rev-vdW-DF2 with HSE06 band edges run on GaAl3P4 [P-43m], point defect C_P, ordered structure, atoms exchanged with the bulk elements (remark: not checked against measurements) finished: formation energy with Fermi level in mid gap = 1.93 eV, most stable charge with Fermi level in mid gap = -1 e
DFT (r2SCAN) run on a-InGaZnO (In:Ga:Zn = 1:1:2), In atom (bonded to 6 O; 3.93 Å from the defect) at an O vacancy (charge 0; the missing O was bonded to 1 Ga and 2 Zn; nearest metals Zn at 1.6 Å, Ga at 1.6 Å, Zn at 2.1 Å, Zn at 3.3 Å and Ga at 3.3 Å) (remark: such values missed their lab check, which had only other elements; a learned potential made the glass; includes a lasting rearrangement of the glass; the sign means little, as η is near 1) finished: quadrupole coupling C_Q of ¹¹⁵In = 142 MHz, field-gradient asymmetry η = 0.95
r2SCAN with HSE06 band edges run on Zn4SeS3 [P-43m], point defect Bi_S, alloy with ordered site occupancies (remark: spin-orbit coupling matters here, and is left out; the host's gap may be too narrow; this method missed its lab check) finished: transition level above valence band (+2/+1) = 0.31 eV, transition level below conduction band (+2/+1) = 2.72 eV, transition level above valence band (+1/0) = 1.16 eV, transition level below conduction band (+1/0) = 1.87 eV, transition level above valence band (0/-1) = 1.69 eV, transition level below conduction band (0/-1) = 1.34 eV
HSE06 on r2SCAN geometries run on a-InGaZnO (In:Ga:Zn = 3:2:1), O atom (bonded to 2 In, 1 Ga and 1 Zn; to 2 In and 1 Ga without the defect; 3.22 Å from the defect) at an O vacancy holding one H (charge +1; as H on metal; the missing O was bonded to 1 In, 1 Ga and 2 Zn; nearest metals Ga at 1.9 Å, Zn at 2.3 Å, In at 2.5 Å, Zn at 2.6 Å and Ga at 3.2 Å) (remark: such values missed their lab check; a learned potential made the glass; includes a lasting rearrangement of the glass) finished: quadrupole coupling C_Q of ¹⁷O = -1.90 MHz